Computed values

- beta-bismuth arsenate, (001) face, slab thickness = 5.8 Å: SevenNet-0 (machine-learned potential) surface energy 0.4 J/m²
- Bi2Sb2STe5 (space group Cm), (010) surface, 8.5 Å film: GGA-PBE (remark: doubtful: it includes the strain energy of another functional's geometry) surface energy 0.2 J/m²
- WGeSi (space group C2/m), (100) face, slab thickness = 12.4 Å: PET-OMAD-S (machine-learned potential) surface energy 2.1 J/m²
- TiCoSi (space group Pnma), (100) face, slab thickness = 6.1 Å: SevenNet-l3i5 (machine-learned potential) surface energy 2.2 J/m²
- Pd (space group Fm-3m), (001) surface, 7.8 Å film: PET-OMAD-S (machine-learned potential) surface energy 1.8 J/m² [observed: Pd (fcc, Fm-3m): mean surface energy 2.1 J/m²]
- AuCu2Sn (space group Cmcm), (010) face, slab thickness = 9.6 Å: GGA-PBE (remark: doubtful: it includes the strain energy of another functional's geometry) surface energy 0.6 J/m²
- orthorhombic SrCuO2, (001) face, slab thickness = 6.0 Å: WC (remark: doubtful: it includes the strain energy of another functional's geometry) surface energy 1.2 J/m²
- bcc indium, (001) face, slab thickness = 7.6 Å: r²SCAN (remark: doubtful: it includes the strain energy of another functional's geometry) surface energy 0.4 J/m² [observed: In (I4/mmm): mean surface energy 0.63 J/m² (generally measured just below the melting point)]
- TiS2 (space group I-42d), (110) surface, 5.7 Å film: GGA-PBEsol (remark: doubtful: the cells may differ in a second way, such as a distortion that only some of them made, so their differences needn't come from the stated change) surface energy -0.1 J/m²
- clinopyroxene MgGeO3 (space group C2/c), (001) surface, 10.3 Å film: MACE-MPA-0 (machine-learned potential) surface energy 1.2 J/m²
- BNbO4 (space group I41/amd), (110) surface, 8.9 Å film: GGA-PBEsol (remark: doubtful: it includes the strain energy of another functional's geometry) surface energy 1.5 J/m²
- AgInTe2 (space group R3m), (11-20) surface, 9.2 Å film: PW91 (remark: doubtful: it includes the strain energy of another functional's geometry) surface energy 0.2 J/m²